Computed values

r²SCAN+rVV10 predicts that an inhibitor layer of benzaldehyde (bound by benzaldehyde → C7H5O* + ½ H2) on clean Cu(111) surface (1.48 nm² cell, 0.7 molecules per nm²) (remark: this layer may not form) has a fractional coverage based on van der Waals radii of 0.26, a maximum opening diameter of 7.9 Å and a mean z_top of the molecules above the surface of 4.1 Å. r²SCAN+rVV10 predicts that an inhibitor layer of ethanol (bound by EtOH + OH* → C2H5O* + H2O) on amorphous HfO₂ with 6.7 OH per 100 Å² of surface (1.19 nm² cell, 0.8 molecules per nm²) (remark: one patch of a glass that a learned potential made) has a fractional coverage based on van der Waals radii of 0.15, a maximum opening diameter of 10.2 Å and a mean z_top of the molecules above the surface of 3.3 Å.